HSE06-D3(BJ)//r2SCAN+rVV10 predicts that the reaction Ru(tmm)(CO)3 → Ru(tmm)(CO)2* + CO (Ru(tmm)(CO)3 = tricarbonyl(trimethylenemethane)ruthenium) at a full inhibitor layer of butanethiol (bound by BuSH → C4H9S* + H*; 0.8 per nm²) on clean amorphous HfO2 (1.19 nm² cell) (remark: not checked against measurements; one patch of a glass that a learned potential made) has a reaction energy to the adsorbed products, relative to the separated reactants of 0.06 eV and an overall energy change of reaction from isolated reactants to isolated products of 0.50 eV.
rev-vdW-DF2//r2SCAN+rVV10 gives the reaction [C3H7O]* + MoO2Cl2 → Cl* + [C3H7O]MoO2Cl at a full inhibitor layer of isopropanol (bound by iPrOH → C3H7O* + ½ H2; 5.0 per nm²) on pristine TiN(100) (1.78 nm² cell) (remark: not checked against measurements) an overall energy change of reaction from isolated reactants to isolated products of 0.09 eV.
r2SCAN+rVV10 predicts that the reaction [C4H9S]* + MoOF4 → F* + [C4H9S]MoOF3* at a full inhibitor layer of butanethiol (bound by BuSH → C4H9S* + ½ H2; 6.1 per nm²) on bare W(110) slab (1.48 nm² cell) (remark: not checked against measurements) has a reaction energy to the adsorbed products, relative to the separated reactants of -1.79 eV.
r2SCAN+rVV10 predicts that the reaction Hf(NMe2)4 → Hf(NMe2)3* + NMe2* (Hf(NMe2)4 = tetrakis(dimethylamido)hafnium) at a full inhibitor layer of pentanenitrile (bound by BuCN → C5H8N* + ½ H2; 2.5 per nm²) on bare Ru(0001) slab (1.57 nm² cell) (remark: not checked against measurements; the inhibitors move aside, over an unknown barrier) has a reaction energy to the adsorbed products, relative to the separated reactants of 0.19 eV.
rev-vdW-DF2//r2SCAN+rVV10 gives the reaction O-[C3H9Si]* + Mn(iPr-amd)2 → O-Mn(iPr-amd)* + [C3H9Si]iPr-amd (Mn(iPr-amd)2 = bis(N,N'-diisopropylacetamidinato)manganese) at a full inhibitor layer of (dimethylamino)trimethylsilane (bound by SiMe3(NMe2) + H* → SiC3H9* + C2H7N; 2.8 per nm²) on amorphous SiO2 with 4.1 OH per nm² (1.45 nm² cell) (remark: not checked against measurements; one patch of a glass that a learned potential made; the slab has a lower form) a reaction energy to the adsorbed products, relative to the separated reactants of 1.52 eV and an overall energy change of reaction from isolated reactants to isolated products of 0.70 eV.
r2SCAN+rVV10 gives the reaction Si-H* + MoCl5 → Si-Cl* + MoHCl4 at a full inhibitor layer of (dimethylamino)trimethylsilane (bound by SiMe3(NMe2) + H* → SiC3H9* + C2H7N; 3.4 per nm²), less one molecule per cell, on (OH + H)/Si(100)-(2×1) (1 OH and 1 H per dimer, all OH on the same side of the row) (1.18 nm² cell) (remark: not checked against measurements) a reaction energy to the adsorbed products, relative to the separated reactants of -0.80 eV and an overall energy change of reaction from isolated reactants to isolated products of -0.21 eV.
optB88-vdW//r2SCAN+rVV10 predicts that the reaction MoOCl4* + H2 → MoHOCl3* + HCl on amorphous MoO3 with 4.1 OH per nm² (a model of molybdenum's native oxide), carrying the product of O-H* + MoCl5 → O-MoCl4* + HCl (with that O pulled off the surface) (1.46 nm² cell) (remark: not checked against measurements; one patch of a glass that a learned potential made; the precursor's own reaction is doubtful) has an overall energy change of reaction from isolated reactants to isolated products of 0.85 eV.
optB88-vdW//r2SCAN+rVV10 gives the reaction [C2H4S2]H* + Ru(EtCp)2 → [C2H4S2]Ru(EtCp)* + EtCpH (Ru(EtCp)2 = bis(ethylcyclopentadienyl)ruthenium) at a full inhibitor layer of 1,2-ethanedithiol (bound by ethanedithiol → C2H5S2* + ½ H2; 6.1 per nm²), less one molecule per cell, on bare Cu(111) slab (1.48 nm² cell) (remark: not checked against measurements; the reference layer relaxed to a lower form) a reaction energy to the adsorbed products, relative to the separated reactants of -0.76 eV and an overall energy change of reaction from isolated reactants to isolated products of 1.34 eV.
r2SCAN+rVV10 gives the reaction O-H* + Ru(acac)3 → O-Ru(acac)2* + Hacac (Ru(acac)3 = tris(acetylacetonato)ruthenium) on model Ru native oxide: disordered RuO2 overlayer on Ru(0001), 3.8 OH per nm² (1.57 nm² cell) (remark: not checked against measurements; one patch of a glass that a learned potential made) a reaction energy to the adsorbed products, relative to the separated reactants of -1.52 eV, an overall energy change of reaction from isolated reactants to isolated products of -0.02 eV, a net reaction energy with reactants and products at infinite separation and the surface annealed of -1.13 eV and an energy required to desorb the gaseous product of 1.50 eV.
optB88-vdW//r2SCAN+rVV10 predicts that the reaction [C4H9O3P]* + Ru(tmm)(CO)3 → [C4H9O3P]Ru(tmm)(CO)2* + CO (Ru(tmm)(CO)3 = tricarbonyl(trimethylenemethane)ruthenium) at a full inhibitor layer of butylphosphonic acid (bound by BuPO3H2 → PC4H10O3* + H*; 2.8 per nm²), less one molecule per cell, on wurtzite CoO(0001) with 5.7 bridging OH per nm² (a model of cobalt's native oxide) (1.40 nm² cell) (remark: not checked against measurements; this method nearly closes the oxide's gap) has a reaction energy to the adsorbed products, relative to the separated reactants of 0.27 eV and an overall energy change of reaction from isolated reactants to isolated products of 0.44 eV.
HSE06-D3(BJ)//r2SCAN+rVV10 predicts that the reaction Ru(tmm)(CO)3 → Ru(tmm)(CO)2* + CO (Ru(tmm)(CO)3 = tricarbonyl(trimethylenemethane)ruthenium) at a full inhibitor layer of (dimethylamino)trimethylsilane (bound by SiMe3(NMe2) + H* → SiC3H9* + C2H7N; 2.3 per nm²), less one molecule per cell, on hydroxylated rutile-type SnO2(110) with 4.7 μ1-OH and 4.7 μ2-OH per nm² (1.29 nm² cell) (remark: not checked against measurements; sensitive to the slab's thickness) has a reaction energy to the adsorbed products, relative to the separated reactants of 0.68 eV and an overall energy change of reaction from isolated reactants to isolated products of 0.79 eV.
HSE06-D3(BJ)//r2SCAN+rVV10 gives the reaction Ru(PhEt)(Et-chd) → Ru(PhEt)* + Et-chd (with further changes of bonds; Ru(PhEt)(Et-chd) = (1-ethyl-1,4-cyclohexadiene)(ethylbenzene)ruthenium) on 4H-SiC(0001), with one OH on each top Si atom (0.98 nm² cell) (remark: not checked against measurements; on the hexagonally stacked one of this polytype's two terraces) a net reaction energy with reactants and products at infinite separation and the surface annealed of 1.53 eV.
r2SCAN+rVV10 predicts that the reaction N-H* + Ru(EtCp)2 → N-Ru(EtCp)* + EtCpH (Ru(EtCp)2 = bis(ethylcyclopentadienyl)ruthenium) at a full inhibitor layer of (3-aminopropyl)triethoxysilane (bound by APTES → SiC9H22NO3* + H*; 1.7 per nm²) on a-Si3N4 with 4.3 NH2/nm² and 4.3 NH/nm² (1.16 nm² cell) (remark: not checked against measurements; its edge-sharing tetrahedra may be unusually reactive; one patch of a glass that a learned potential made; the reference layer relaxed to a lower form; the slab has a lower form) has a reaction energy to the adsorbed products, relative to the separated reactants of 1.62 eV.
optB88-vdW//r2SCAN+rVV10 gives the reaction Mo(PhEt)2 → Mo(PhEt)* + PhEt (Mo(PhEt)2 = bis(ethylbenzene)molybdenum) on amorphous Al2O3 with a surface F density of 7.2 nm⁻² (2.22 nm² cell) (remark: not checked against measurements; a structure isn't fully relaxed; one patch of a glass that a learned potential made; the slab has a lower form) a reaction energy to the adsorbed products, relative to the separated reactants of 0.59 eV, an overall energy change of reaction from isolated reactants to isolated products of 1.34 eV and an energy required to desorb the gaseous product of 0.75 eV.